First-principles data

r2SCAN run on V3As2 (P4/m, no. 83), (100)-oriented surface, As termination above V (out of VAs) and V finished: WF = 4.48 eV
r2SCAN run on MgMnV(PO4)2F2 (P-1), (001) surface, ending in O over PF, O and O finished: WF = 7.61 eV
r2SCAN with HSE06 band edges run on Y(CN2)F (P21/m), Zr on Y's site, in equilibrium with the phases into which the crystal would decompose finished: formation energy with the Fermi level at midgap = 1.90 eV
r2SCAN run on Ba2Ir0.733Sn0.267O4 (I4/mmm, no. 139), randomly mixed alloy finished: mean magnitude of m_s(Ir) inside atomic spheres = 0.45 Bohr magnetons, mean magnitude of m_s(O) inside atomic spheres = 0.06 Bohr magnetons